Interstitial cobalt in cubic CeO2 was studied in DD-RSH-CAM, where its d_min(Co–O), q = +5 equals 1.89 Å, its d_min(Co–O), q = +4 equals 2.04 Å, its d_min(Co–O), q = +2 equals 2.26 Å and its d_min(Co–O), q = +1 equals 2.20 Å.